First-principles data

Within LDA, VO₂ (I4/m) is found to have a density of states N(E) averaged over approximately E_F ± 0.4 eV of 0.520 states/eV per atom, a spin polarization around the Fermi energy of 79.60 % and a max. atomic spin moment m_s of 0.976 Bohr magnetons.

P substituting for B in β-WB (Cmcm) (7.14% P) was studied in HSE, where its density of states N(E) averaged over approximately E_F ± 0.4 eV equals 0.295 states/eV per atom.

The neutral Al_Ag defect in Ag₂CuAl₂ (R3̄m) (35-atom cell) was studied in r²SCAN, where its density of states N(E) averaged over approximately E_F ± 0.4 eV equals 0.283 states/eV per atom.

The neutral Vac_V defect (site 4 of 5) in V₁₁Mo (Immm) (24-atom cell) was studied in AM05, where its density of states N(E) averaged over approximately E_F ± 0.4 eV equals 1.506 states/eV per atom.

The neutral V_N defect in Sr₃RhN₃ (P6₃/m) (28-atom cell) was studied in HSE, where its density of states N(E) averaged over approximately E_F ± 0.4 eV equals 0.260 states/eV per atom.

The Re_Cr defect in L12 CrPt₃ (1 in 8) was studied in GGA-PBEsol, where its density of states N(E) averaged over approximately E_F ± 0.4 eV equals 1.048 states/eV per atom, its spin polarization around the Fermi energy equals 53.26 %, its total spin magnetic moment of the cell equals 20.7 Bohr magnetons and its max. atomic spin moment m_s equals 2.890 Bohr magnetons.

Within GGA-PBEsol, the neutral V_Al defect (14-fold site) in Ru₅CoAl₆ (P4/mmm) (24-atom cell) is found to have a density of states N(E) averaged over approximately E_F ± 0.4 eV of 0.949 states/eV per atom.

A neutral Ir vacancy in Fe6IrGa (R-3m) (32-atom cell) was studied in mBEEF, where its density of states N(E) averaged over approximately E_F ± 0.4 eV equals 0.568 states/eV per atom, its spin polarization around the Fermi energy equals -28.64 %, its total spin magnetic moment of the cell equals 67.41 Bohr magnetons and its max. atomic spin moment m_s equals 3.027 Bohr magnetons.

Within r²SCAN, the Pd_Ir defect (site 1 of 2) in BaIr (P6₃/mmc) (1 in 16) is found to have a density of states N(E) averaged over approximately E_F ± 0.4 eV of 1.068 states/eV per atom.

Within r2SCAN+rVV10, PdNi₃Au₃In₃ (P3m1) is found to have a density of states N(E) averaged over approximately E_F ± 0.4 eV of 0.513 states/eV per atom.

The Cu_Co defect in V₆RuCo (Pm3̄) (1 in 4) was studied in r2SCAN+rVV10, where its density of states N(E) averaged over approximately E_F ± 0.4 eV equals 0.854 states/eV per atom.

Within r2SCAN+SOC, Ag substituting for In in WIr2In (P4/mmm) (1 in 8) is found to have a density of states N(E) averaged over approximately E_F ± 0.4 eV of 0.486 states/eV per atom.

A neutral Pd interstitial in MgPd7Te2 (I4/mmm) (30-atom cell) was studied in optB88-vdW, where its density of states N(E) averaged over approximately E_F ± 0.4 eV equals 0.490 states/eV per atom.

Au substituting for Ga (site 2 of 3) in Ca2ZnGa4Al3 (C222) (1 in 12) was studied in BLYP, where its density of states N(E) averaged over approximately E_F ± 0.4 eV equals 0.234 states/eV per atom.

A neutral Pt-on-Rh antisite in Sc2Rh4Pt2B (I4/mmm) (36-atom cell) was studied in r²SCAN, where its density of states N(E) averaged over approximately E_F ± 0.4 eV equals 0.607 states/eV per atom.

Within GGA-PBEsol, Co₁₆Ni₂P₉ (Cm) (middle pair) is found to have a density of states N(E) averaged over approximately E_F ± 0.4 eV of 0.946 states/eV per atom, a spin polarization around the Fermi energy of -43.27 %, a total spin magnetic moment of the cell of 7.151 Bohr magnetons, a max. atomic spin moment m_s of 0.923 Bohr magnetons and a defect pairing energy (negative when pairing is favourable) of 0.005 eV.